1. hexagonal MnNiAs(11-21) surface (space group P-62m): r²SCAN E_surf 0.99 J m-2